Simulation summary

Crystal; System; Functional; Remark; Quadrupole coupling constant C_Q of ¹¹⁵In [MHz]; Quadrupolar asymmetry
a-In–Ga–Zn–O with cation ratio In:Ga:Zn = 2:1:2; "In atom (neighbours O at 2.08, 2.13, 2.19, 2.26, 2.28 and 2.29 Å; nearest metal Ga at 3.00 Å; 3.1 Å from the defect) at interstitial H (charge +1; as a hydroxyl; nearest metals Ga at 2.3 Å, Ga at 2.3 Å, Zn at 2.7 Å, In at 2.8 Å and Zn at 3.0 Å)"; r²SCAN; "such values missed their lab check, which had only other elements; a learned potential made the glass"; 180; 0.57